{"compound": "amorphous Ga-Zn oxide (Ga:Zn = 1:1)", "system": "O atom (bonded to 2 Ga and 1 Zn; 2.28 Å from the defect) at interstitial H (charge +1; as a hydroxyl; nearest metals Ga at 2.4 Å, Ga at 2.4 Å, Ga at 2.9 Å, Ga at 3.1 Å and Ga at 3.7 Å)", "method": "DFT (r2SCAN)", "remark": "not checked against measurements; a learned potential made the glass; without the cell's charged background, about 0.2 eV higher per unit of positive charge; with the core hole its sign may differ", "initial-state O 1s core-level shift (CLS) from the mean O binding energy in the defect-free film [eV]": 0.12, "defect-induced initial-state shift in the O 1s binding energy of the same atom [eV]": 0.11}
{"compound": "amorphous SiC:H dielectric whose H atomic fraction is 42% (represented by Si40C44H60)", "system": "reaction Si-H + HF → Si-F + H2 of one molecule with one Si-H bond, at one 1.5 Å bond picked for a low product, with the attacked Si bonded to 1 H and 3 C, and the leaving H to 1 Si, in the product", "method": "r2SCAN+rVV10", "remark": "the glass is a bond-switching model", "distance between the attacked Si and the F of the molecule [Å]": 1.64}
{"compound": "an isolated pair of neutral Ar and K atoms", "system": "lowest electronic state found, spin-unrestricted", "method": "scalar-relativistic r2SCAN", "number of excess majority-spin electrons at a distance of 2.2 Å": 1, "number of excess majority-spin electrons at a distance of 2.4 Å": 1, "number of excess majority-spin electrons at a distance of 2.6 Å": 1, "number of excess majority-spin electrons at a distance of 2.8 Å": 1, "number of excess majority-spin electrons at a distance of 3 Å": 1, "number of excess majority-spin electrons at a distance of 3.25 Å": 1}
{"compound": "noncrystalline SiO2 surface with 4.1 OH per 100 Å²", "system": "etch step (*O)3SiCl + HCl(g) → (*O)2SiCl2 + *OH (HCl breaking the Si-O back bond), initial coordination shell of the reacting Si: 3 O at 1.61, 1.62 and 1.64 Å plus 1 Cl at 2.04 Å, scissile bond 1.64 Å, supercell area 1.45 nm²", "method": "r2SCAN+rVV10", "remark": "not checked against measurements; one patch of a glass that a learned potential made; one site of one small amorphous model; the reference surface relaxed to a lower form; the surface is metastable, as it has a lower form", "pre-reaction adsorption energy (negative = favorable) [eV]": -0.46, "product energy relative to the separated reactants [eV]": -0.63, "product energy relative to the separated reactants at the best site found [eV]": -0.99}
{"compound": "amorphous InGaZnO4 quenched at 3 K/ps", "system": "O atom (bonded to 1 In, 1 Ga and 1 Zn; 3.28 Å from the defect) at an O vacancy holding one H (charge -1; as H on metal; the missing O was bonded to 1 In, 1 Ga and 2 Zn; nearest metals Zn at 1.6 Å, Zn at 1.9 Å, Ga at 2.2 Å, In at 2.6 Å and Ga at 3.0 Å)", "method": "LAK on r2SCAN geometries", "remark": "such values missed their lab check; a learned potential made the glass; metals trap two of the electrons, and in HSE06 such forms are almost never as stable as charge +1", "nuclear quadrupole coupling constant C_Q of ¹⁷O [MHz]": 3.25}
{"compound": "clean monoclinic ZrO2(-111) substrate after SiHCl3 adsorption", "system": "non-dissociative adsorption, θ = 0.75 nm⁻²", "method": "r2SCAN+rVV10", "remark": "at best metastable, as a reacted form is lower in r2SCAN+rVV10", "shortest bond length between an Cl atom of the adsorbate and an Zr atom of the surface [Å]": 2.71, "shortest bond length between an H atom of the adsorbate and an Zr atom of the surface [Å]": 2.10, "shortest bond length between an Si atom of the adsorbate and an O atom of the surface [Å]": 1.70, "largest change in silicon-chlorine bond length on adsorption [Å]": 0.174, "largest change in silicon-hydrogen bond length on adsorption [Å]": 0.069}
{"compound": "the aqueous cleavage of the Al-O bond of Al(OH)2(H2O)-OSi(OH)3 (a cluster model of a silicate of Al) by H2O2 (keeping its O-O bond)", "system": "3 further explicit waters, etchant at 1 mol/L, a path on which the metal first binds the new group", "method": "r2SCAN-D4/SMD//B3LYP-D4", "remark": "this method missed its lab check; the metal has fewer neighbors than in many solids, so may react far more easily than its film; the metal may hold too few waters; ωB97M-V's barriers on metals are below measured ones; forms with a further bridge, which can be much lower, were left out", "overall free-energy barrier ΔG‡ (25 °C, largest climb from the reactants or any earlier minimum) [kJ/mol]": 59.3, "decadic logarithm of the Eyring–Polanyi rate per bond in s⁻¹ at 25 °C with etchant at 1 mol dm⁻³": 2.4}
{"compound": "N on O's site in amorphous In-Ga oxide (In:Ga = 1:5)", "system": "at an O site originally bonded to Ga at 1.80 Å, Ga at 1.85 Å, Ga at 1.95 Å", "method": "DFT (r2SCAN)", "remark": "a learned potential made the glass; not checked against measurements, and a related check on crystals missed; one site in one model", "reaction energy for filling the oxygen vacancy with ½N2 (charge state 0 → -1, Fermi level at the CBM, negative if favorable) [eV]": 0.38, "reaction energy for filling the oxygen vacancy with ½N2 (charge state +2 → -1, Fermi level at the CBM, negative if favorable) [eV]": -1.09}
{"compound": "polar orthorhombic HfO2 (space group Pca2₁)", "system": "in-plane cell vectors of the polar phase's (011) plane scaled by -3% biaxial strain, own orientation of lowest energy", "method": "r2SCAN+rVV10", "V per cation [Å³]": 32.04, "mean biaxial stress (tension positive) [GPa]": -12.9}
{"compound": "Si(100)-(2×1), with one NH2 and one H on each dimer, and every NH2 on the same side of the row", "system": "etch step (*Si)2(*SiH)Si(NH2) + HBr(g) → (*Si)2SiBr(NH2) + *SiH2 (HBr breaking the Si-Si dimer bond), 1.18 nm² cell", "method": "r2SCAN+rVV10", "outward dipole moment of the cell at the TS relative to the unreacted surface [e Å]": -0.42, "Hirshfeld charge of the reacting Br in the TS [e]": -0.21, "Hirshfeld charge of the reacting H in the TS [e]": -0.03, "Δμ_z per cell (surface with adsorbed products − initial surface, z pointing out of the surface) [e Å]": -0.02}
{"compound": "*CH3C(CH)C(CH)CH3 + *O → *CH3C(C)C(CH)CH3 + *OH on Ru(10-11)", "method": "harmonic transition-state theory on RPBE//rev-vdW-DF2", "log10 of the forward rate constant in site⁻¹ s⁻¹ at 200 °C and unit coverages": 1.9, "log10 of the forward rate constant in site⁻¹ s⁻¹ at 300 °C and unit coverages": 3.9, "log10 of the forward rate constant in site⁻¹ s⁻¹ at 400 °C and unit coverages": 5.4, "log10 of the backward rate constant in site⁻¹ s⁻¹ at 300 °C and unit coverages": 3.0}
{"compound": "gas-phase dissociation TiCpF3⁻ → TiCpF2 + F⁻", "method": "ωB97M-V//ωB97X-D3(BJ)", "remark": "not checked against measurements", "reaction energy for dissociation at 0 K [eV]": 3.20}